DFT results

Compound; Space group; System; Functional; Remark; Result
Ti2Pt3Zn; C2/m; (100) surface, 4.1 Å film; DFT (PBEsol); -; "mean density of states in a window of roughly ±0.2 eV centred on E_F 0.815 states/eV per atom; maximum atom-resolved spin moment 0.000 μB"
(010)-oriented Cs₂SrZn₂S₄ surface; C2/m, no. 12; 4.1 Å thin film; HSE06 hybrid DFT; -; computed VBM–CBM gap 2.7 eV
Mg₆NiO₈; Fm3̄m, no. 225; -; MACE-MPA-0+D3(BJ) (machine-learned potential); -; atomic volume 10 Å³/atom
(001)-oriented GdRu₄Sn₆ surface; I4̄2m, no. 121; 9.8 Å thin film; DFT (PBEsol); -; net spin moment 0.7 μ_B/atom
Ti2Co3Ir; R-3m; -; r2SCAN-L; -; mean density of states in a window of roughly ±0.4 eV centred on E_F 1.427 states/eV per atom
Cu2SiTe4; I-42m; neutral Cu vacancy, 35-atom cell, from the pure elements; r2SCAN meta-GGA; -; E_form 1.0 eV
V7Mo2; C2/m; (100) surface, 9.0 Å film; SCAN+rVV10; -; mean density of states in a window of roughly ±0.2 eV centred on E_F 1.093 states/eV per atom
Ag₂CuSn; P4/mmm, no. 123; neutral V_Cu defect, supercell size: 32 atoms; DFT (PBEsol); -; mean density of states in a window of roughly ±0.4 eV centred on E_F 0.309 states/eV per atom
wolframite-type InVO4; P2/c; As substituting for O (2-fold site), 1 in 16; HSE06 hybrid DFT; -; "unit-cell edge length a 4.878 Å; length of lattice vector b 6.186 Å; length of lattice vector c 5.001 Å; mean nearest-neighbor distance d_NN of the dopant site 1.840 Å; relative change in volume per atom 13.12 %"
LaAuAsH; P3m1; -; DFT (PBEsol); -; atomic volume 18 Å³/atom
InCoTiS3; P21/m; neutral In-on-Co antisite, 36-atom cell, from the pure elements; r2SCAN meta-GGA; -; E_form 1.1 eV
Ta₂Ru; Fmmm, no. 69; -; optB86b-vdW; doubtful: the average over energy may be far from the value at the Fermi level itself, and can even change the other way; mean density of states in a window of roughly ±0.4 eV centred on E_F 0.816 states/eV per atom
MgLi₃; Pm3̄m, no. 221; Al_Li defect, substitution level 1/24; SOGGA; -; mean density of states in a window of roughly ±0.4 eV centred on E_F 0.421 states/eV per atom
Au2Sn; I4/mmm; (110) surface, 13.1 Å film; DFT-LDA; -; WF 4.7 eV
(101)-oriented Fe₅Co₃Pt₂ surface; P4/mmm, no. 123; 10.8 Å thin film; r2SCAN meta-GGA; -; net spin moment 2.2 μ_B/atom
PdAg4Sn; C2/m; (110) surface, 7.6 Å film; r2SCAN+SOC; doubtful: it includes the strain energy of another functional's geometry; surface energy γ 0.9 J/m^2